With DFT-r2SCAN, we obtain for tetragonal CsLaFe₄P₄ (space group P4/mmm, No. 123) a calculated band gap of 0.00 eV.
With DFT-HSE06, we obtain for trigonal MnCl₂ (space group P3̄m1, No. 164) a calculated band gap of 4.66 eV.